DFT results

wurtzite aluminum nitride (P63mc), Al_i center, Cs-symmetric defect, net charge +3
functional: DFT (r2SCAN)
bond length Al-N (the shortest at the defect): 1.824 Å
net spin moment: 0 μB